Simulation summary

DFT (r2SCAN) predicts that monoclinic strontium thiocyanate (Sr(SCN)2) in C2/c, #15 has an rms vibrational amplitude of Sr in the a direction at 298 K of 0.127 angstrom, a u_rms(Sr) along b at 298 K of 0.111 angstrom, an rms thermal displacement of Sr atoms parallel to c at 298 K of 0.114 angstrom, an rms vibrational amplitude of C in the a direction at 298 K of 0.135 angstrom, a u_rms(C) along b at 298 K of 0.119 angstrom and an rms thermal displacement of C atoms parallel to c at 298 K of 0.128 angstrom. DFT (r2SCAN) predicts that monoclinic CaMg2Ga2N4 in Cm, #8 has a maximum phonon frequency of 768 cm^-1, a highest zone-center longitudinal optical phonon frequency of 760 cm^-1, a phonon band centre of 370 cm^-1, a Debye temperature from the mean lattice vibrational frequency of 710 K, a largest phonon band gap of 0 cm^-1 and an E_ZPE of 68.8 meV per atom. DFT (r2SCAN) gives Al4CO4 in Cmc21 an rms vibrational amplitude of O in the a direction at 298 K of 0.070 angstrom, a u_rms(O) along b at 298 K of 0.080 angstrom and an rms thermal displacement of O atoms parallel to c at 298 K of 0.077 angstrom. HSE06 + spin-orbit coupling predicts that La3MoN5 in I4/mcm has a ratio of electrical conductivity to relaxation time at 900 K without doping of 0.0018 ×10¹⁸ per Ω m s. DFT (r2SCAN) gives α-manganese sulfide in Fm-3m, #225 an orientation-averaged linear CTE (100 K) of 9.2 10⁻⁶/K, an orientation-averaged linear CTE (200 K) of 13.4 10⁻⁶/K, an orientation-averaged linear CTE (300 K) of 14.6 10⁻⁶/K, an orientation-averaged linear CTE (400 K) of 15.0 10⁻⁶/K, an orientation-averaged linear CTE (500 K) of 15.2 10⁻⁶/K and an orientation-averaged linear CTE (700 K) of 15.4 10⁻⁶/K. DFT (r2SCAN) gives LiAlGe in F-43m (at 600 K) a median MFP of heat-carrying phonons of 51 nm, a thermal-conductivity-weighted median phonon group velocity of 3.6 km s⁻¹ and a τ_median of heat-conducting phonons of 12 ps. r2SCAN+rVV10 gives ZnIn2TeSe3 in P1 a c_V(298 K) of 0.254 kJ/(kg K). DFT (r2SCAN) predicts that orthorhombic lithium orthoniobate (Li3NbO4) in Pmn2_1, #31 (at 300 kelvin) has a frequency ω at which the normalized cumulative κ_L reaches 50% of 72 cm^-1 and a frequency ω at which the normalized cumulative κ_L reaches 90% of 258 cm^-1.